First-principles data

RPBE//rev-vdW-DF2 predicts that SiClI3* → SiClI2* + I* on the Si-terminated (10-11) surface of hexagonal MoSi2 (remark: the saddle has no imaginary mode on a rigid slab; the reactant is unbound in this method, so this means little) has an ETS − EIS, with the adsorbed reactant as initial state of 0.35 eV.

r2SCAN+rVV10 predicts that TaCl5 adsorbed on the amorphous HfO2 surface carrying 6.7 OH per square nanometre (molecular adsorption, coverage 0.84 nm⁻²) (remark: not checked against measurements; one small patch, and a learned potential made the glass; a bond of the surface opens) has a binding energy to the surface (negative if bound) of -2.47 eV.